Computed values

1. tungsten (W) (Im$\bar{3}$m), W-site Nb impurity at the mixed dislocation (b = 1/2⟨111⟩, character angle 71°), slip vector 1/2⟨111⟩ on (110), line sense along ⟨111⟩, one defect per 8.2 Å of dislocation length: PBEsol shortest interatomic distance to Nb at the core 2.73 Å, Löwdin charge on Nb at the dislocation core 0.12 e, lowest-energy site to core center distance 2.4 Å, excess Voronoi volume of its most stable site in the clean dislocation core 13.0 %